When Sr(Zr)-C(O) in monoclinic zirconium oxide (charge -1, spin 1/2, on the O site with 3 Zr at a mean 2.09 Å, about C1 symmetry, nucleus: Zr with 6 O at 2.04 to 2.32 Å and 1 C at 2.27 Å, 2.27 Å from the atom with the most spin) is calculated with HSE06 hybrid DFT (remark: the sign means little, as η is near 1), the quadrupole coupling eQVzz/h of ⁹¹Zr is 30.1 MHz and the field-gradient asymmetry η is 0.90.

We ran r2SCAN on HSE06 geometries on W(Hf)-La(Zr) in hafnium zirconate (Pc) (polar orthorhombic phase, Hf and Zr in alternate (001) planes, charge 0, spin 1/2, about C1 symmetry, nucleus: Zr with 7 O at 2.03 to 2.26 Å, 3.46 Å from the atom with the most spin) (remark: not checked against measurements) and found that its quadrupole coupling eQVzz/h of ⁹¹Zr is 24.0 MHz.